Calculated properties

Crystal  Symmetry  Method  Result
Ba8Ni6N7  C2/c  r2SCAN  effective density of states in the valence band at 300 K 2e+20 per cm³; VB1–VB2 splitting in the spin channel of the VBM 0.00 eV; absolute VBM↑–VBM↓ separation 0.04 eV
TaVMn2  Pmma  r2SCAN  NN V–Mn separation 2.54 Å; NN Ta–Mn separation 2.59 Å
Ra2LuAg5S6  C2/m  r2SCAN  average Bader volume per Ag atom 19.9 Å³; average Bader volume per Ra atom 29.5 Å³; average Bader volume per Lu atom 14.4 Å³; average Bader volume per S atom 26.5 Å³
MgTiCu4Zn2  P4/mmm  r2SCAN  ħω_p 4.42 eV; vF,rms 4.87 ×10⁵ m/s; resistivity–mean free path product (ρλ) 13.8 ×10⁻¹⁶ Ω m²; ωp,min 4.17 eV; highest plasma frequency ωp in any direction 4.53 eV; figure of merit ρλ along the optimal transport axis 13.4 ×10⁻¹⁶ Ω m²